DFT results

compound & space group & system & method & result \\
\hline
SnAlN2Br (100) surface & I-4m2 & thickness t = 5.5 Å & PBEsol & mean distance to the closest neighbouring atom 2.037 angstrom; slab thickness d between the centres of the outermost atoms 4.599 angstrom; minimum nearest-neighbour distance 1.742 angstrom \\
Zn2SSe (11-20) surface & P3m1 & thickness t = 5.9 Å & PBE & mean distance to the closest neighbouring atom 2.334 angstrom; slab thickness d between the centres of the outermost atoms 4.362 angstrom; minimum nearest-neighbour distance 2.269 angstrom \\
ScYAlN3 & P3m1 & (11-20) surface, 9.5 Å film & LDA & mean distance to the closest neighbouring atom 2.030 angstrom; slab thickness d between the centres of the outermost atoms 8.529 angstrom; minimum nearest-neighbour distance 1.860 angstrom \\
LiCsTeO4 (100) surface & I-4 & thickness t = 12.1 Å & PBE & mean distance to the closest neighbouring atom 2.013 angstrom; slab thickness d between the centres of the outermost atoms 10.99 angstrom; minimum nearest-neighbour distance 1.826 angstrom \\
rocksalt potassium iodide (001) surface & - & thickness t = 7.2 Å & PBE & mean distance to the closest neighbouring atom 3.540 angstrom; slab thickness d between the centres of the outermost atoms 3.716 angstrom; minimum nearest-neighbour distance 3.540 angstrom \\
stishovite (SiO2) & P42/mnm & (001) surface, 9.4 Å film & PBEsol & mean distance to the closest neighbouring atom 1.720 angstrom; slab thickness d between the centres of the outermost atoms 8.298 angstrom; minimum nearest-neighbour distance 1.665 angstrom \\
B3PAsSb (11-20) surface & P3m1 & thickness t = 5.1 Å & LDA & mean distance to the closest neighbouring atom 1.990 angstrom; slab thickness d between the centres of the outermost atoms 4.089 angstrom; minimum nearest-neighbour distance 1.882 angstrom \\
PbBrCl (lead bromide chloride) & - & ultrathin sheet & PBE & mean distance to the closest neighbouring atom 2.980 angstrom; geometric thickness (center to center of the outermost atoms) 3.402 angstrom; lattice parameter a 7.666 angstrom; unit-cell parameter b 13.28 angstrom; average bond length from Br to its 3 closest atoms 3.077 angstrom; average bond length from Cl to its 3 closest atoms 2.939 angstrom \\
Cd3F2Br4 (100) surface & I4/mmm & thickness t = 8.1 Å & PBE & mean distance to the closest neighbouring atom 2.458 angstrom; slab thickness d between the centres of the outermost atoms 8.372 angstrom; minimum nearest-neighbour distance 2.130 angstrom \\
InSn (010) surface & C2/m & thickness t = 11.8 Å & PBEsol & mean distance to the closest neighbouring atom 3.168 angstrom; slab thickness d between the centres of the outermost atoms 9.768 angstrom; minimum nearest-neighbour distance 3.073 angstrom \\
MoSSe & P-3m1 & sheet, 3 layers & PBE+D3(BJ) & mean distance to the closest neighbouring atom 2.446 angstrom; geometric thickness (center to center of the outermost atoms) 15.71 angstrom; average interlayer spacing 6.232 angstrom \\
WGeSi & - & (100)-cut slab, ~8 Å thick, outermost Ge replaced by C & PBEsol & mean distance to the closest neighbouring atom 2.380 angstrom; geometric thickness (center to center of the outermost atoms) 6.572 angstrom; nearest-neighbour separation between a substitutional atom and the host film 2.047 angstrom \\
L10 ZnNi (110) surface & P4/mmm & thickness t = 9.6 Å & PBE & mean distance to the closest neighbouring atom 2.489 angstrom; slab thickness d between the centres of the outermost atoms 7.860 angstrom; minimum nearest-neighbour distance 2.440 angstrom \\
Pt3SrBa2Sb3 (10-10) surface & R32 & thickness t = 9.1 Å & PBEsol & mean distance to the closest neighbouring atom 2.777 angstrom; slab thickness d between the centres of the outermost atoms 7.420 angstrom; minimum nearest-neighbour distance 2.569 angstrom \\
AlGa2As2Sb (11-20) surface & P3m1 & thickness t = 6.3 Å & PBE & mean distance to the closest neighbouring atom 2.515 angstrom; slab thickness d between the centres of the outermost atoms 4.980 angstrom; minimum nearest-neighbour distance 2.453 angstrom \\
Al3Cu2 (101) surface & I4/mmm & thickness t = 10.9 Å & PBEsol & mean distance to the closest neighbouring atom 2.532 angstrom; slab thickness d between the centres of the outermost atoms 9.866 angstrom; minimum nearest-neighbour distance 2.441 angstrom \\
PtCoSi4 (11-20) surface & R-3m & thickness t = 7.8 Å & PBE & mean distance to the closest neighbouring atom 2.349 angstrom; slab thickness d between the centres of the outermost atoms 6.096 angstrom; minimum nearest-neighbour distance 2.287 angstrom \\
Li2ZnSi3 & P3m1 & (11-20) surface, 6.1 Å film & PBE & mean distance to the closest neighbouring atom 2.502 angstrom; slab thickness d between the centres of the outermost atoms 4.465 angstrom; minimum nearest-neighbour distance 2.339 angstrom \\
PtSTe & P3m1 & ultrathin sheet, number of layers: 2 & PBE+D3(BJ) & mean distance to the closest neighbouring atom 2.530 angstrom; geometric thickness (center to center of the outermost atoms) 7.469 angstrom; average interlayer spacing 4.826 angstrom \\
CdIn2Se4 (cadmium indium selenide) & I-42m & (101) face, thickness t = 10.6 Å & PBE & mean distance to the closest neighbouring atom 2.568 angstrom; slab thickness d between the centres of the outermost atoms 9.653 angstrom; minimum nearest-neighbour distance 2.490 angstrom \\
IrV & - & (110) film, about 8 Å thick, with Rh for the outermost Ir & PBEsol & mean distance to the closest neighbouring atom 2.547 angstrom; geometric thickness (center to center of the outermost atoms) 5.704 angstrom; nearest-neighbour separation between a substitutional atom and the host film 2.634 angstrom \\
CuInO2 (copper indium oxide) & R3m & (11-20) face, thickness t = 5.2 Å & PBE & mean distance to the closest neighbouring atom 1.951 angstrom; slab thickness d between the centres of the outermost atoms 3.611 angstrom; minimum nearest-neighbour distance 1.838 angstrom \\
ZnGeN2 (zinc germanium dinitride) & P3m1 & (11-20) face, thickness t = 7.9 Å & PBEsol & mean distance to the closest neighbouring atom 1.850 angstrom; slab thickness d between the centres of the outermost atoms 6.754 angstrom; minimum nearest-neighbour distance 1.738 angstrom \\
BAs (boron monoarsenide) & - & (110)-cut slab, ~14 Å thick, outermost As replaced by P & PBEsol & mean distance to the closest neighbouring atom 2.021 angstrom; geometric thickness (center to center of the outermost atoms) 11.77 angstrom; nearest-neighbour separation between a substitutional atom and the host film 1.958 angstrom \\
In2GaN3 & I-4m2 & (100) surface, 6.9 Å film & PBE & mean distance to the closest neighbouring atom 2.037 angstrom; slab thickness d between the centres of the outermost atoms 5.473 angstrom; minimum nearest-neighbour distance 1.924 angstrom \\
KAgO2 & P21/c & (010) surface, 5.6 Å film & PBEsol & mean distance to the closest neighbouring atom 2.119 angstrom; slab thickness d between the centres of the outermost atoms 4.758 angstrom; minimum nearest-neighbour distance 1.904 angstrom \\
Hf3C2N (001) surface & Immm & thickness t = 9.7 Å & PBEsol & mean distance to the closest neighbouring atom 2.206 angstrom; slab thickness d between the centres of the outermost atoms 8.013 angstrom; minimum nearest-neighbour distance 2.144 angstrom \\
geikielite (magnesium titanium trioxide) & R-3 & (11-20) face, thickness t = 10.2 Å & PBE & mean distance to the closest neighbouring atom 1.894 angstrom; slab thickness d between the centres of the outermost atoms 9.593 angstrom; minimum nearest-neighbour distance 1.747 angstrom \\
GeSiCSn (11-20) surface & P3m1 & thickness t = 5.6 Å & PBE & mean distance to the closest neighbouring atom 2.064 angstrom; slab thickness d between the centres of the outermost atoms 4.731 angstrom; minimum nearest-neighbour distance 1.779 angstrom \\
Cu2Co (001) surface & I4/mmm & thickness t = 22.0 Å & PBEsol & mean distance to the closest neighbouring atom 2.459 angstrom; slab thickness d between the centres of the outermost atoms 20.14 angstrom; minimum nearest-neighbour distance 2.459 angstrom \\
Si2CGe (11-20) surface & P3m1 & thickness t = 5.1 Å & LDA & mean distance to the closest neighbouring atom 2.045 angstrom; slab thickness d between the centres of the outermost atoms 4.621 angstrom; minimum nearest-neighbour distance 1.781 angstrom \\
PtIrSi2 (010) surface & P2_1/m & thickness t = 3.6 Å & PBE & mean distance to the closest neighbouring atom 2.367 angstrom; slab thickness d between the centres of the outermost atoms 2.434 angstrom; minimum nearest-neighbour distance 2.356 angstrom \\